{"formula": "N_O+F near the a-SiO2/a-InGaZnO4 interface (model 2)", "case": "3.5 Å into the amorphous InGaZnO4 from interface 1", "xc": "HSE06", "remark": "one site in one model", "net spin polarization N↑ − N↓ in charge state +5 [Bohr magnetons]": 1, "maximum on-site spin moment from Hirshfeld partitioning, on N, charge state +5 [Bohr magnetons]": 0.42}
{"formula": "a C dangling bond (backed by three Si) with added F near the interface of SiO2 on 4H-SiC(11-20)", "case": "0.9 Å into the 4H-SiC from interface 2", "xc": "HSE06", "remark": "one site in one model", "net spin polarization N↑ − N↓ in charge state 0 [Bohr magnetons]": 0.00, "shortest bond length of the F atom, to C, charge state 0 [Å]": 1.407, "IAO charge of the F atom, charge state 0 [e]": -0.30}
{"formula": "interstitial H near the interface of pseudomorphic Al0.5Ga0.5N on GaN(0001)", "case": "6.3 Å into the Al0.5Ga0.5N from interface 1, the Ga face, (0001), of GaN against Al0.5Ga0.5N, bonded to 1 Ga + 1 N at charge +1, bonded to 2 Al + 1 Ga at charge -1", "xc": "HSE06", "remark": "one site in one model; its depth differs with its charge", "net spin polarization N↑ − N↓ in charge state -1 [Bohr magnetons]": 0.00, "shortest bond length of the H atom, to Al, charge state -1 [Å]": 1.768, "IAO charge of the H atom, charge state -1 [e]": -0.29}
{"formula": "Ru on Mo's site beside an adatom of H in free-standing monolayer 2H-MoS2", "xc": "HSE06", "remark": "such sites, shapes and spins missed their lab check", "total magnetic moment (spin only) in charge state +1 [Bohr magnetons]": 0.0, "Ru–S bond length to the nearest neighbor (q = +1) [Å]": 2.29, "QB(Ru) at q = +1 [e]": 0.48, "H–S bond length to the nearest neighbor (q = +1) [Å]": 1.36, "perpendicular height of the H atom above the sheet's outermost atomic plane for q = +1 [Å]": 1.13, "QB(H) at q = +1 [e]": 0.01}
{"formula": "an O vacancy near the interface of amorphous La2O3 on amorphous SiO2", "case": "5.8 Å into the amorphous La2O3 from interface 2, at a site bonded to 3 La", "xc": "HSE06", "remark": "one site in one model", "net spin polarization N↑ − N↓ in charge state +1 [Bohr magnetons]": 1, "minimum La–La distance across the vacancy (q = +1) [Å]": 3.63, "maximum on-site spin moment from Hirshfeld partitioning, on La, charge state +1 [Bohr magnetons]": 0.24}
{"formula": "(V_O + H) near the interface of amorphous SiO2 with overlying monoclinic HfO2(001)", "case": "0.6 Å into the amorphous SiO2 from interface 1", "xc": "HSE06", "remark": "one site in one model", "net spin polarization N↑ − N↓ in charge state 0 [Bohr magnetons]": 1, "shortest bond length of the H atom, to Si, charge state 0 [Å]": 1.507, "IAO charge of the H atom, charge state 0 [e]": -0.23, "maximum on-site spin moment from Hirshfeld partitioning, on Hf, charge state 0 [Bohr magnetons]": 0.36}
{"formula": "interstitial C atom close to the interface between Al2O3 and 4H-SiC(0001)", "case": "1.7 Å into the 4H-SiC from interface 2, the C face, (000-1), of 4H-SiC against Al2O3, bonded to 2 C at charge +2, bonded to 2 C + 1 Si at charge -2", "xc": "HSE06", "remark": "one site in one model; the defect moves or rebonds away from this site", "net spin polarization N↑ − N↓ in charge state -2 [Bohr magnetons]": 0.00, "distance from the C atom to its nearest bonded neighbour, C, charge state -2 [Å]": 1.594, "IAO charge of the C atom, charge state -2 [e]": -0.60}
{"formula": "extra C atom at an interstitial site near the SiO2/Si3N4 interface", "case": "1.3 Å into the amorphous SiO2 from interface 2, bonded to 1 N + 1 O + 1 Si at charge +2, bonded to 1 O + 2 Si at charge -2", "xc": "HSE06", "remark": "one site in one model; its depth differs with its charge", "net spin polarization N↑ − N↓ in charge state +2 [Bohr magnetons]": 0.00, "shortest bond length of the C atom, to O, charge state +2 [Å]": 1.290, "IAO charge of the C atom, charge state +2 [e]": 0.23}